DFT results

Task: estimate the rev-vdW-DF2//r²SCAN+rVV10 result for the removal of one surface atom as PtCl2(g) on Cl/Pt(110) with 2.3 Cl atoms nm⁻² adsorbed on the originally clean surface (0.87 nm² cell) (remark: not checked against measurements; an upper bound; its electronic state is in doubt; r2SCAN+rVV10's magnetism here may be an artefact).
Answer: energy cost of removal at the easiest site found, with any ligands abstracted from the surface 5.04 eV

Q: What does r²SCAN+rVV10 give for the removal of one surface atom as SiF4(g) on 4H-SiC(0001), with one H on each top Si atom, after replacing 9.2 H per nm² by F (0.98 nm² cell) (remark: not checked against measurements; a rebuilt layer, which a real surface needn't reach; an upper bound; on the hexagonally stacked one of this polytype's two terraces)?
A: The energy cost of removal at the easiest site found, with any ligands abstracted from the surface is 9.17 eV.

Q: What does rev-vdW-DF2//r²SCAN+rVV10 give for the removal of one surface atom as GeBr4(g) on initially bare Si0.5Ge0.5(100), with buckled dimers (p(2×2)), after adsorbing 3.3 Br per nm² (1.23 nm² cell) (remark: not checked against measurements; an upper bound; one random arrangement of the alloy)?
A: The energy cost of removal at the easiest site found, with any ligands abstracted from the surface is 6.01 eV.

Task: estimate the HSE06//r²SCAN+rVV10 result for the removal of one surface atom as H2O(g) on hydroxylated (111) surface of MgO bearing 13.1 bridging OH groups per nm², following uptake of 2.2 HF molecules per nm² (0.92 nm² cell) (remark: not checked against measurements; a rebuilt layer, which a real surface needn't reach; an upper bound).
Answer: energy cost of removal at the easiest site found, with any ligands abstracted from the surface 0.46 eV

Task: estimate the r²SCAN+rVV10 result for the removal of one surface atom as ZnBr2(g) on InGaZnO4 (amorphous, initially bare) after HBr adsorption to a surface coverage of 7.7 per square nanometer (1.16 nm² cell) (remark: not checked against measurements; a rebuilt layer, which a real surface needn't reach; an upper bound; one patch of a glass that a learned potential made).
Answer: energy cost of removal at the easiest site found, with any ligands abstracted from the surface 1.92 eV

Q: What does rev-vdW-DF2//r²SCAN+rVV10 give for the removal of one surface atom as SiF4(g) on restructured surface of fluorine-containing amorphous SiO2 following exchange of 1.4 oxygen atoms per nm² for 2 F apiece (1.45 nm² cell) (remark: not checked against measurements; an upper bound; one patch of a glass that a learned potential made)?
A: The energy cost of removal at the easiest site found, with any ligands abstracted from the surface is 6.37 eV.

Q: What does r²SCAN+rVV10 give for the removal of one surface atom as InF3(g) on fluorinated In2O3(111) in the bixbyite structure, with 3.4 bridging F nm⁻², after replacing 0.6 O nm⁻² by 2 F each (1.78 nm² cell) (remark: not checked against measurements; an upper bound)?
A: The energy cost of removal at the easiest site found, with any ligands abstracted from the surface is 7.71 eV.

Task: estimate the RPBE//r²SCAN+rVV10 result for the removal of one surface atom as SiH3(g) on Si(110)-H surface with 6.4 nm⁻² of additional adsorbed H on top of one H per top Si atom (1.25 nm² cell) (remark: not checked against measurements; a rebuilt layer, which a real surface needn't reach; an upper bound).
Answer: energy cost of removal at the easiest site found, with any ligands abstracted from the surface 2.80 eV

Task: estimate the RPBE//r²SCAN+rVV10 result for the removal of one surface atom as HfF4(g) on restructured surface of fluorine-containing amorphous HfO2 following exchange of 2.5 oxygen atoms per nm² for 2 F apiece (1.20 nm² cell) (remark: not checked against measurements; a rebuilt layer, which a real surface needn't reach; an upper bound; one patch of a glass that a learned potential made; the slab may be too thin).
Answer: energy cost of removal at the easiest site found, with any ligands abstracted from the surface 1.15 eV

Q: What does RPBE//r²SCAN+rVV10 give for the removal of one surface atom as MoO2Cl2(g) on Cl/O/Mo(110) (14.3 Cl nm⁻² adsorbed after ½ ML O in threefold hollows with 2×1 order) (1.12 nm² cell) (remark: not checked against measurements; a rebuilt layer, which a real surface needn't reach; an upper bound)?
A: The energy cost of removal at the easiest site found, with any ligands abstracted from the surface is 1.44 eV.

Task: estimate the rev-vdW-DF2//r²SCAN+rVV10 result for the removal of one surface atom as CuBr(g) on Br/Cu(110) with 2.8 Br atoms nm⁻² adsorbed on the originally clean surface (0.72 nm² cell) (remark: not checked against measurements; an upper bound).
Answer: energy cost of removal at the easiest site found, with any ligands abstracted from the surface 3.76 eV

Q: What does RPBE//r²SCAN+rVV10 give for the removal of one surface atom as AlF3(g) on rearranged form of amorphous Al2O3 with F, after replacing 3.6 O per nm² by 2 F each (1.11 nm² cell) (remark: not checked against measurements; a rebuilt layer, which a real surface needn't reach; an upper bound; one patch of a glass that a learned potential made)?
A: The energy cost of removal at the easiest site found, with any ligands abstracted from the surface is 1.76 eV.

Task: estimate the rev-vdW-DF2//r²SCAN+rVV10 result for the removal of one surface atom as Ni(g) on Cl/Ni(111) with 1.6 Cl atoms nm⁻² adsorbed on the originally clean surface (0.62 nm² cell) (remark: not checked against measurements; an upper bound; its electronic state is in doubt).
Answer: energy cost of removal at the easiest site found, with any ligands abstracted from the surface 5.80 eV

Task: estimate the rev-vdW-DF2//r²SCAN+rVV10 result for the removal of one surface atom as W(g) on initially bare W(110), after adsorbing 21.2 H per nm² (0.85 nm² cell) (remark: not checked against measurements; an upper bound).
Answer: energy cost of removal at the easiest site found, with any ligands abstracted from the surface 9.32 eV

Q: What does rev-vdW-DF2//r²SCAN+rVV10 give for the removal of one surface atom as SiF4(g) on rearranged form of amorphous Si3N4 with NH2 and NH, after adsorbing 6.9 HF per nm² (1.16 nm² cell) (remark: not checked against measurements; a rebuilt layer, which a real surface needn't reach; an upper bound; one patch of a glass that a learned potential made)?
A: The energy cost of removal at the easiest site found, with any ligands abstracted from the surface is 3.95 eV.

Task: estimate the r²SCAN+rVV10 result for the removal of one surface atom as RuO3(g) on O/Ru(0001) with 7.9 O atoms nm⁻² adsorbed on the originally clean surface (0.76 nm² cell) (remark: not checked against measurements; an upper bound).
Answer: energy cost of removal at the easiest site found, with any ligands abstracted from the surface 9.12 eV

Task: estimate the rev-vdW-DF2//r²SCAN+rVV10 result for the removal of one surface atom as ZnCl2(g) on (10-10) surface of wurtzite ZnO with 1.5 HCl per nm² adsorbed on the bare surface (1.34 nm² cell) (remark: not checked against measurements; an upper bound).
Answer: energy cost of removal at the easiest site found, with any ligands abstracted from the surface 3.13 eV

Task: estimate the r²SCAN+rVV10 result for the removal of one surface atom as GaCl3(g) on GaN(0001) with 75% of the surface Ga atoms terminated by OH and 25% by H2O, after adsorption of 3.8 HCl/nm² (1.05 nm² cell) (remark: not checked against measurements; a rebuilt layer, which a real surface needn't reach; an upper bound; the polar slab has an unscreened field; the starting surface has a lower form).
Answer: energy cost of removal at the easiest site found, with any ligands abstracted from the surface 4.24 eV

Task: estimate the HSE06//r²SCAN+rVV10 result for the removal of one surface atom as GeF(g) on initially bare Ge(100), with buckled dimers (p(2×2)), after adsorbing 12.5 F per nm² (1.28 nm² cell) (remark: not checked against measurements; a rebuilt layer, which a real surface needn't reach; an upper bound).
Answer: energy cost of removal at the easiest site found, with any ligands abstracted from the surface 4.14 eV

Q: What does HSE06//r²SCAN+rVV10 give for the removal of one surface atom as H2O(g) on fluorinated monoclinic ZrO2(001) carrying 7.5 μ-F per nm², after 3.7 HF per nm² have adsorbed (1.07 nm² cell) (remark: not checked against measurements; an upper bound)?
A: The energy cost of removal at the easiest site found, with any ligands abstracted from the surface is 1.94 eV.

Q: What does HSE06//r²SCAN+rVV10 give for the removal of one surface atom as TiCl4(g) on initially bare rutile TiO2(110), after adsorbing 7.8 HCl per nm² (1.15 nm² cell) (remark: not checked against measurements; a rebuilt layer, which a real surface needn't reach; an upper bound; sensitive to the slab's thickness)?
A: The energy cost of removal at the easiest site found, with any ligands abstracted from the surface is 0.12 eV.

Q: What does r²SCAN+rVV10 give for the removal of one surface atom as TiBr(g) on initially clean TiN(100) after adsorption of 1.4 Br atoms per nm² (0.71 nm² cell) (remark: not checked against measurements; an upper bound)?
A: The energy cost of removal at the easiest site found, with any ligands abstracted from the surface is 7.88 eV.

Q: What does RPBE//r²SCAN+rVV10 give for the removal of one surface atom as AlF(g) on initially bare Al(100), after adsorbing 9.4 F per nm² (1.27 nm² cell) (remark: not checked against measurements; a rebuilt layer, which a real surface needn't reach; an upper bound)?
A: The energy cost of removal at the easiest site found, with any ligands abstracted from the surface is 1.98 eV.

Task: estimate the rev-vdW-DF2//r²SCAN+rVV10 result for the removal of one surface atom as Ni(g) on initially clean NiAl(110) after adsorption of 17.3 S atoms per nm² (0.92 nm² cell) (remark: not checked against measurements; a rebuilt layer, which a real surface needn't reach; an upper bound; r2SCAN+rVV10's magnetism here may be an artefact).
Answer: energy cost of removal at the easiest site found, with any ligands abstracted from the surface 4.96 eV

Task: estimate the RPBE//r²SCAN+rVV10 result for the removal of one surface atom as IrH(g) on H/Ir(111) with 3.9 H atoms nm⁻² adsorbed on the originally clean surface (0.76 nm² cell) (remark: not checked against measurements; an upper bound).
Answer: energy cost of removal at the easiest site found, with any ligands abstracted from the surface 7.36 eV

Task: estimate the HSE06//r²SCAN+rVV10 result for the removal of one surface atom as InF3(g) on initially clean InP(110) with 6.1 adsorbed HF molecules per nm² (1.47 nm² cell) (remark: not checked against measurements; an upper bound).
Answer: energy cost of removal at the easiest site found, with any ligands abstracted from the surface 4.21 eV